Computed values

[ωB97M-V//ωB97X-D3(BJ)] the gas-phase dissociation C2Cl4 → CCl2 + CCl2, parent molecule: tetrachloroethylene (remark: not checked against measurements): D_0 = 4.84 eV
[PBE0-D3(BJ)//ωB97X-D3(BJ)] gas-phase dissociation GeH3(OtBu) → GeH3 + OtBu (remark: not checked against measurements): D_0 = 3.54 eV
[r²SCAN-D4//ωB97X-D3(BJ)] gas-phase dissociation Zr(OMe)4(OH2) → Zr(OMe)4 + H2O (remark: not checked against measurements): D_0 = 0.42 eV
[r²SCAN-D4//ωB97X-D3(BJ)] the gas-phase dissociation PtCl2(CO) → PtCl(CO) + Cl (remark: not checked against measurements): D_0 = 2.80 eV
[ωB97M-V//ωB97X-D3(BJ)] the gas-phase dissociation TaFCl2 → TaFCl + Cl (remark: not checked against measurements; a ground state's spin is unsure; spin-contaminated): D_0 = 5.03 eV
[ωB97M-V//ωB97X-D3(BJ)] the gas-phase dissociation RhCp(NMe3) → RhCp + NMe3 (remark: not checked against measurements): D_0 = 1.10 eV
[r²SCAN-D4//ωB97X-D3(BJ)] gas-phase dissociation SiCl2(NCMe) → SiCl(NCMe) + Cl, NCMe: acetonitrile (remark: not checked against measurements): D_0 = 3.85 eV
[ωB97M-V//ωB97X-D3(BJ)] gas-phase dissociation SeCl(NMe2) → SeCl + NMe2 (remark: not checked against measurements): D_0 = 2.29 eV